First-principles data

PBE+D3 run on GaAlN2 (space group P4/mmm) finished: cell volume per atom = 9 A^3/atom
DFT-r2SCAN run on zincblende aluminum phosphide, uniaxial strain ∥ [111]: -1% finished: strain energy per atom = 1.053 meV per atom, uniaxial stress (tension positive) = -1.635 GPa
DFT (LDA) run on ScB2C2 (space group P4/mbm) finished: cell volume per atom = 9 A^3/atom
DFT-PBEsol run on Ti2CuAl (space group P4/mmm) finished: ab-plane ρ × λ = 9.663 10⁻¹⁶ Ω m², bulk resistivity × MFP, c direction = 21.94 10⁻¹⁶ Ω m², VRH Poisson's ratio = 0.289, longitudinal sound speed in the polycrystalline material = 6.417 km s⁻¹, aggregate shear-wave velocity VS = 3.495 km s⁻¹, Debye temperature from elastic constants = 473.6 K
DFT-PBEsol run on CsNa3F4 (space group Pm-3m) finished: conduction-band effective mass = 0.53 m_e
DFT (LDA) run on zincblende beryllium sulfide (space group F-43m), uniaxial strain ∥ [111]: +2.4% finished: conduction-band effective mass = 0.36 m_e
PBE+D3(BJ) run on silicon carbide (space group P3m1), -0.75% equibiaxial strain in (0001) finished: strain energy per atom = 2.138 meV per atom, direction-averaged in-plane stress σip (positive for tension) = -4.350 GPa
DFT-PBEsol run on B1 strontium telluride, 4 GPa finished: a-axis lattice constant = 6.414 Å, mass per unit volume = 5.418 g/cm3, average nearest-neighbor distance = 3.207 Å, shortest Sr–X distance (X in the first shell) = 3.207 Å, longest Sr–neighbour distance in the first coordination sphere = 3.207 Å, ΔV/V0 = -8.810 % [experiment: SrTe (NaCl type, Fm-3m) at ambient pressure: a = 6.66 Å (298 K); SrTe (rock-salt, Fm-3m) at ambient pressure: density = 4.83 g/cm³]